Calculated properties

When a surface Ru atom (bonded to H, O and 9 Ru; 1.1 Å below the adsorbate-free surface's top heavy atom) beside reacted GeH4 (split into GeH3 (on Ru) and H (on Ru)) on (2×2)-O_hcp/Ru(0001) at θ_O = 0.25 (areal coverage of 0.99 per square nanometer) is calculated with RPBE ΔSCF on r2SCAN+rVV10 geometries (remark: its lab check passed, but had no case like this; other products may be lower), the binding energy Eb of the ruthenium 3d5/2 level with respect to the Fermi energy after calibration to one experimental line is 280.04 eV and the Ru 3d5/2 binding energy shift relative to the substrate peak is 0.04 eV.